Simulation summary

At the PET-OMat-S (machine-learned potential) level, SrAuAs in P63/mmc (+3% biaxial strain in the (10-10) plane, other dimensions held) (remark: without LO-TO splitting) shows a highest zone-center phonon of 133 cm⁻¹. At the DFT (LDA) level, cubic Laves phase LaAl2 in Fd-3m, #227 shows a bulk modulus of 72 GPa. In experiments on LaAl2 (Fd-3m), the bulk modulus is 69 GPa. According to DFT-PBEsol, Hf2N2S in P63/mmc, #194 has an elastic Debye temperature of 388.7 K. According to revPBE, AuInSn3 in Cc, #9 (-1.5% strain applied along the [001] axis) has a density of states within about 0.2 eV of the Fermi level of 0.409 states/eV per atom.